DFT results

Bi2SiS5 [P21/c] by HSE06+D3 → computed energy gap 2.64 eV
Y2ZnRuO6 [P21/c] by DFT-r2SCAN → mass density 6.32 g cm⁻³, E_compound − E_competing phases 61 meV/atom, cohesive energy 5.90 eV per atom
rhombohedral AlC [R3̄m, No. 166] by r2SCAN+rVV10 → mass density 3.02 g cm⁻³, E_compound − E_competing phases 512 meV/atom, cohesive energy 5.41 eV per atom
triclinic CuMgO₆V₂ [P1̄, No. 2] by r2SCAN+U → atomic volume 11.0 A^3/atom